Simulation summary

TlGaTe2 [I4/mcm], (110) surface / r2SCAN+rVV10 (remark: may be polar) / specific surface energy 0.60 J/m2
BaNdAlO4 [I4mm], (116) surface / DFT (r2SCAN) / specific surface energy 1.28 J/m2
Li2SrAg2 [P4/mmm], (111) surface / DFT (r2SCAN) / specific surface energy 0.55 J/m2
HoIr3Ge7 [R-3c], (11-26) surface / r2SCAN+rVV10 / specific surface energy 1.53 J/m2
intermetallic Nb2CuAl3(11-20) slab [R-3m] / r2SCAN+rVV10 / specific surface energy 2.52 J/m2
HgGeS(001) slab [Pmmn] / r2SCAN+rVV10 (remark: perhaps lowered by a distortion) / specific surface energy 0.31 J/m2
barium silver telluride (BaAg2Te2) [Pnma], (101) face / DFT (r2SCAN) / specific surface energy 0.43 J/m2
intermetallic Y12Ni6In(110) slab [Im-3] / DFT (r2SCAN) / specific surface energy 1.19 J/m2
silver rhodium sulfide (AgRhS2) [P21/m], (100) face / r2SCAN+rVV10 / specific surface energy 0.79 J/m2
Ca4P2O [I4/mmm], (101) surface / r2SCAN+rVV10 / specific surface energy 0.94 J/m2
Ag2AlBSe4(110) slab [I-4] / r2SCAN+rVV10 / specific surface energy 0.68 J/m2
aluminum bismuth phosphide (Al8BiP7) [F-43m], (210) face / DFT (r2SCAN) (remark: may be polar) / specific surface energy 1.17 J/m2
perovskite SrBiO3(010) slab / r2SCAN+rVV10 / specific surface energy 0.89 J/m2
hafnium zirconium nitride (Hf2Zr3N4) [P-3m1], (10-14) face / DFT (r2SCAN) / specific surface energy 1.80 J/m2
intermetallic Ag8In(110) slab [I4/mmm] / DFT (r2SCAN) / specific surface energy 0.92 J/m2
strontium praseodymium aluminum oxide (SrPrAl3O7) [Cmm2], (131) face / DFT (r2SCAN) / specific surface energy 1.44 J/m2
intermetallic Ag2TiIn(111) slab [Fm-3m] / DFT (r2SCAN) / specific surface energy 1.28 J/m2
sodium calcium osmium oxide (NaCa2OsO6) [P21], (010) face / DFT (r2SCAN) / specific surface energy 0.95 J/m2
CdIn2GeN4 [I-42m], (103) surface / r2SCAN+rVV10 / specific surface energy 1.77 J/m2
lanthanum rhodium silicide (LaRh6Si4) [P-6m2], (20-21) face / DFT (r2SCAN) / specific surface energy 1.83 J/m2
hafnium germanide (HfGe) [Pnma], (110) face / DFT (r2SCAN) / specific surface energy 1.46 J/m2
barium hafnium oxide (Ba6HfO8) [Fm-3m], (111) face / DFT (r2SCAN) / specific surface energy 0.67 J/m2
Ag2Ga2TeS3(20-1) slab [C2] / DFT (r2SCAN) / specific surface energy 0.37 J/m2
Ta8CN7(311) slab [Fm-3m] / DFT (r2SCAN) (remark: perhaps lowered by a distortion) / specific surface energy 1.51 J/m2